* monoclinic SnMnZn2O6 in Pc, no. 7: r²SCAN+U+rVV10 maximum on-site magnetic moment 2.64 Bohr magnetons, magnetization 0.00 T, energetic preference for ferromagnetism over the lowest-lying alternative ordering -2 meV per magnetic atom
* monoclinic MoGa2BaS6 in C2/c, no. 15: r²SCAN maximum on-site magnetic moment 1.30 Bohr magnetons, magnetization 0.00 T, energetic preference for ferromagnetism over the lowest-lying alternative ordering -8 meV per magnetic atom